Calculated properties

Formula, Space group, System, Method, Remark, Result
IGZO, "P2/m, monoclinic", "F_i-Sn_Ga pair, ordered cations, spin moment of 1 μB in the +1 charge state and 0 μB in the 0 charge state", DD-r2SCAN, "one vibration describes it poorly; such barriers missed their lab check, and real ones can be far lower", classical capture barrier from the configuration-coordinate curves (electron capture at charge +1) 0.11 eV
formation of N(CH3)2* and NH2* from (CH3)2NNH2* on iridium (111) precovered with CO at an areal density of 7.8 × 10¹⁴ cm⁻², -, in-plane cell area 1.03 nm², RPBE//rev-vdW-DF2, "the layer rearranges into a higher form than its reference, and a lower one may exist; any barrier to entering the layer is left out", energy of the transition state relative to the gas-phase reactant 1.95 eV
4H-silicon carbide, "P6_3mc, hexagonal", "Ga_Si-Ga_Si pair, minimum-energy configuration at every charge state", HSE06, the pair may not be bound; not checked against measurements, "change in formation energy at a hydrostatic volume change of -1.5% (charge -2, Fermi level at the valence band top) 207 meV; change in formation energy at a hydrostatic volume change of +1.5% (charge -2, Fermi level at the valence band top) -205 meV; change in formation energy at -2% biaxial strain in the (001) plane (charge -2, Fermi level at the valence band top) 338 meV; change in formation energy at +2% biaxial strain in the (001) plane (charge -2, Fermi level at the valence band top) -677 meV; change in formation energy at -1% strain under uniaxial stress along [100] in the most favourable orientation (charge -2, Fermi level at the valence band top) -43 meV; change in formation energy at +1% strain under uniaxial stress along [100] in the most favourable orientation (charge -2, Fermi level at the valence band top) -174 meV"
HZO, "Pc, monoclinic", "N_O-Al_Hf pair, polar orthorhombic phase, Hf and Zr in alternate (001) planes, charge +3, spin 1/2, on the O site with 2 Hf and 1 Zr at a mean 2.11 Å, about C1 symmetry, nucleus: Hf with 7 O at 2.08 to 2.28 Å, 3.03 Å from the atom with the most spin", DD-PBE0 on HSE06 geometries, -, net spin on the atom (in its Voronoi cell) 0.002 electrons
θ-Al2O3, C2/m, "Mg on Al's site, charge +1, spin 1, on the Al site with 6 O at a mean 1.93 Å, about Cs symmetry", r2SCAN on HSE06 geometries, -, net spin on all the Al atoms -0.04 electrons; net spin on all the Mg atoms -0.01 electrons; net spin on all the O atoms 2.05 electrons
elementary step Rh(CH2CHCH2)3* + H* ⟶ Rh(CH2CHCH2)2* + CH3CHCH2* on H-precovered Rh(211) at 11.2 H per nm², -, in-plane cell area 1.78 nm², rev-vdW-DF2, "this method missed its lab check on clean surfaces' barriers; a lower path, on which other bonds change too, may exist; the clean surface's value is doubtful; the barrier may be too low, as DFT didn't follow the whole path; the clean surface's cell may differ in width; it binds differently on the clean surface", "energy of the transition state less that on the clean surface, both relative to the gas 1.40 eV"
molybdenum disilicide, "I4/mmm, tetragonal", "unsupported nanowire of diameter 2 nm with its axis along [110], made, 106 atoms per unit cell, composition Mo36Si70, T = 300 K, transport along the wire axis", RPBE on rescaled r2SCAN geometries, "not checked against measurements; functionals differ widely on its moments; its moments gain little, and may vanish with more k-points; the k-mesh may miscount a channel", ballistic conductance 8.85 G₀; ballistic conductance per cross-sectional area 0.215 ×10¹⁵ S/m²; ratio to the bulk's ballistic conductance per area 1.86; ratio to the bulk's conductivity (at the same constant relaxation time) 0.932; share of the ballistic conductance in the majority spin channel 52 %
free-standing (001) slab of antipolar orthorhombic (Pbca) ZrO2 with 6 cation layers, -, "indices referred to a 10.1 × 5.3 × 5.1 Å cell, clean surfaces, 2 Y substituting for Zr and 1 O vacancy per 53 Å² surface cell, dopants in the top cation layer", r2SCAN+rVV10, not checked against measurements; includes a lasting rearrangement of the host; the k-mesh can miss a band edge, ionisation energy (face near the dopants) 6.82 eV; ionisation energy (far face) 6.85 eV; electron affinity (face near the dopants) 3.08 eV; electron affinity (far face) 3.11 eV; calculated band gap (counting any surface states) 3.74 eV
rhodium silicide, "Pnma, orthorhombic", point defect Pd_Rh, optB86b-vdW on r2SCAN geometries, not checked against measurements, solution energy (against bulk Pd and bulk Rh) 0.43 eV
O2 on GaN(0001) with 75% of the top-layer Ga atoms bonded to H, -, "coverage 0.95 per nm², reacted: O2H (with H from the surface, on Ga)", rev-vdW-DF2//r2SCAN+rVV10, not checked against measurements; the slab has an unscreened polarization field; other products may be lower, reactive adsorption energy from the gas (negative if exothermic) -2.29 eV
adsorbed niobium cluster of 6 atoms on clean GaAs(110), -, energetically preferred flat adsorption geometry, r2SCAN+rVV10, the flat form isn't level, shortest Nb-Nb distance within the cluster 2.32 Å; shortest distance to a surface As atom 2.61 Å; net Bader charge on the cluster 3.27 e; net Hirshfeld spin moment on the cluster 0.0 μB; adhesion energy against the free cluster frozen in this shape (positive if bound) 13.27 eV
non-crystalline In-Ga oxide of metal composition In:Ga = 2:1, -, "O atom (bonded to 3 In; 2.76 Å from the defect) at interstitial H (charge -1; as H on metal; nearest metals In at 1.7 Å, In at 2.7 Å, In at 2.9 Å, In at 3.3 Å and In at 3.4 Å)", HSE06 on r2SCAN geometries, such values missed their lab check; a learned potential made the glass; usually not the lowest form at this charge; includes a lasting rearrangement of the glass, quadrupole coupling C_Q of ¹⁷O 4.67 MHz
pristine Co(0001), -, "C atom (in C2H6Ga; bonded to 3 H and Ga; one of 2 alike) of the adsorbed product of the step GaMe3 → GaMe2* + Me*, at a coverage of 1.19/nm²", r2SCAN on r2SCAN+rVV10 geometries, the product may have lower forms, "Bader charge of C (ground state) -0.44 e; Bader charge of C (with the core hole, counting its charge) -1.20 e; adsorbate's gain of Bader electrons with the core hole (which overstates the charge transfer) 0.63"
hexagonal germanium dioxide, -, "F_O-Al_Ge pair, charge +1, spin 1/2, about C1 symmetry, nucleus: Ge with 4 O at 1.73 to 1.74 Å, 3.54 Å from the atom with the most spin", DD-PBE0 on HSE06 geometries, "HSE06, which gave the structure, may spread the hole too far", quadrupole coupling eQVzz/h of ⁷³Ge -8.37 MHz; net spin on the atom (in its Voronoi cell) -0.001 electrons
the reaction AlCl* + H* → Al* + HCl* on Al/Cu-terminated θ-CuAl2(101), -, -, harmonic transition-state theory on optB88-vdW//rev-vdW-DF2, the same calculation in rev-vdW-DF2 missed its lab check on barriers, "log10 of the forward rate constant in s⁻¹ (200 °C, per site at unit coverages) -4.9; log10 of the forward rate constant in s⁻¹ (300 °C, per site at unit coverages) -1.7; log10 of the forward rate constant in s⁻¹ (400 °C, per site at unit coverages) 0.5; log10 of the backward rate constant in s⁻¹ (300 °C, per site at unit coverages) 11.2"
amorphous In-Ga-Zn oxide (In:Ga:Zn = 3:2:1), -, "O atom (neighbours In at 2.13 Å (which has 5 O), In at 2.29 Å (5 O), In at 2.32 Å (6 O), In at 2.33 Å (5 O); 2.4 Å from the defect) at an O vacancy (charge 0; the missing O was bonded to 3 In; nearest metals In at 1.9 Å, In at 1.9 Å, In at 2.5 Å, In at 3.0 Å and Ga at 3.4 Å)", LAK on r2SCAN geometries, such values missed their lab check; a learned potential made the glass, quadrupole coupling C_Q of ¹⁷O -2.30 MHz; field-gradient asymmetry η 0.54
a-InGaZnO (In:Ga:Zn = 2:1:1), -, "In atom (bonded to 5 O; 3.07 Å from the defect) at interstitial H (charge +1; as a hydroxyl; nearest metals Ga at 2.4 Å, Ga at 2.6 Å, Ga at 2.8 Å, In at 3.1 Å and Zn at 3.1 Å)", LAK on r2SCAN geometries, "such values missed their lab check, which had only other elements; a learned potential made the glass; the sign means little, as η is near 1", quadrupole coupling C_Q of ¹¹⁵In -139 MHz
combined attack of H3PO4(aq) and H3O⁺(aq) that cleaves the Si–N bond in silicon nitride modeled as the cluster Si(NHSiH3)3-NH2, -, "associative mechanism, 3 additional explicit waters, preformed etchant complex at 1 mol/L", ωB97M-V/SMD//B3LYP-D4, this method missed its lab check; the change with temperature is unreliable; ωB97M-V's Si-N barriers are far below those from measured etch rates, "Gibbs energy barrier at 160 °C (largest rise from the reactants or any minimum reached first) 30.1 kJ/mol; log10 of the Eyring rate per bond in s⁻¹ (160 °C, 1 mol/L of preassociated etchant) 9.3"
amorphous Ga2O3, -, "O atom (bonded to 3 Ga at 1.80 to 2.13 Å), quenched structure 8, no defects", HSE06 on r2SCAN geometries, "such values missed their lab check; a learned potential made the glass; the sign means little, as η is near 1", quadrupole coupling C_Q of ¹⁷O 5.34 MHz
a bilayer of GaSe-type Ga2SSe (Se-Ga-Ga-S from the bottom) on GaSe in AbbA CaaC stacking, -, "sites lettered from the bottom, anions in capitals, strained to a common lattice", optB86b-vdW, not checked against measurements; sensitive to the choice of valence shells, energy relative to AbbA BccB stacking -0.38 meV per unit cell; interlayer spacing between the facing atomic planes 3.232 Å
reaction AlH(acac)* → AlH* + acac* on Al/Cu-terminated η2-CuAl(001) (axes b < c < a), -, acac: acetylacetonate, harmonic transition-state theory on rev-vdW-DF2, this method missed its lab check on barriers; a much lower path may exist; DFT didn't follow the whole path, "log10 of the forward rate constant in s⁻¹ (200 °C) -2.0; log10 of the forward rate constant in s⁻¹ (300 °C) 1.0; log10 of the forward rate constant in s⁻¹ (400 °C) 3.1; log10 of the backward rate constant in s⁻¹ (300 °C, per site at unit coverages) 6.7"
aqueous [Au(C2H8N2)(OH)(H2O)]²⁺, -, "square planar, singlet, ligand bound by 2 amine N; ligand, in any protonation state: ethylenediamine", ωB97M-V/SMD//B3LYP-D4 with no outer waters, -, HOMO energy -11.152 eV; LUMO energy (may be a diffuse state) -1.373 eV; continuum solvation energy -941.7 kJ/mol; dipole moment (about the center of mass) 9.19 D
B-Nb2O5, C2/c, Fe on Nb's site, r2SCAN, this charge state isn't settled, "distance from the Fe atom to its nearest neighbour, O (charge +7) 1.60 Å; displacement of the Fe atom from the lattice site (charge +7) 1.09 Å; distance from the Fe atom to its nearest neighbour, O (charge +6) 1.62 Å; displacement of the Fe atom from the lattice site (charge +6) 0.79 Å; distance from the Fe atom to its nearest neighbour, O (charge +3) 1.69 Å; displacement of the Fe atom from the lattice site (charge +3) 0.67 Å"
"wurtzite AlN with Y on 25% of the cation sites, with the dopants filling adjacent basal planes in turn", -, "stress-free, Al36Y12N48 cell, uniform polarization reversal through the layered hexagonal structure", r2SCAN+rVV10, -, spontaneous polarization (half the charge switched along c) 120.8 μC/cm²; mean travel of the anions relative to the cations 1.297 Å; effective charge of an anion over its travel -2.81 e
zinc blende GeSi, -, "point defect Rh_Ge, ordered model, charge q = 0, spin moment 1 μB per defect, n_def = 1×10²⁰ cm⁻³", r2SCAN + T-matrix and Boltzmann transport, "this method missed its lab check; leaves out scattering by the defect's spin or reorientation; rough, as its electronic state depends on the k-points; the real, disordered material conducts heat much less well", mean phonon-defect scattering rate from the mass change alone (0.5 THz) 0.0017 ns⁻¹; mean phonon-defect scattering rate from the mass change alone (1 THz) 0.031 ns⁻¹; mean phonon-defect scattering rate from the mass change alone (1.5 THz) 0.20 ns⁻¹; mean phonon-defect scattering rate from the mass change alone (2 THz) 1.1 ns⁻¹; mean phonon-defect scattering rate from the mass change alone (3 THz) 15 ns⁻¹; mean phonon-defect scattering rate from the mass change alone (4 THz) 10 ns⁻¹
N-vacancy–2F complex near the interface of a Si3N4 overlayer on the polar GaN faces, -, 1.4 Å from the N-face GaN (000-1) interface (interface 2) into the amorphous Si3N4, TASK, one site in one model; one charge is only metastable; the glass itself may hold the carrier; the same calculation in HSE06 missed its lab check, transition level above valence band of GaN (+2/+1) 0.14 eV
IrAl, "Pm-3m, cubic", point defect Si_Al, r2SCAN, not checked against measurements; the ideal crystal is unstable in this method, solution energy (against bulk Si and bulk Al) 1.64 eV
"ZrO2 (orthorhombic, Pca21, polar) with 1.56% of the anions replaced by N and 1.56% by Cl", -, "unclamped Zr32O62NCl supercell, homogeneous polarization inversion via centrosymmetric Pbcm, O shifting across the cation planes", r2SCAN+rVV10, -, volume per cation site (at the transition state) 33.51 Å³; calculated band gap (at the transition state) 4.08 eV
non-crystalline In-Zn oxide of metal composition In:Zn = 5:1, -, "O atom (bonded to 4 In at 2.10 to 2.55 Å), quenched structure 3, no defects", HSE06 on r2SCAN geometries, such values missed their lab check; a learned potential made the glass, quadrupole coupling C_Q of ¹⁷O 3.13 MHz
C2H6 adsorbed on bare β-Si3N4(0001), -, "coverage 0.67 per nm², reacted: split into C2H5 (on Si) and H (on N), 1 C-H bond opened", HSE06-D3//r2SCAN+rVV10, "not checked against measurements; the surface is metastable, as it has a lower form; other products may be lower", reactive adsorption energy from the gas (negative if exothermic) -2.12 eV
wurtzite aluminum nitride, "P6_3mc, hexagonal", "V_N-Hf_Al pair, total magnetic moment 0 μB for q = +2 and 1 μB for q = +1", HSE06, the pair isn't bound at some charges, mass-weighted displacement ΔQ between the charge states (+2/+1) 1.52 amu^½ Å; largest displacement of an atom between the charge states (+2/+1) 0.14 Å
elementary step SiCl3N(CH3)2* → SiCl2N(CH3)2* + Cl* at the Si/Ti-terminated (0001) surface of Ti5Si3, -, -, rev-vdW-DF2, not checked against measurements; the program warned about an electronic state, reaction energy (each species adsorbed separately) -4.01 eV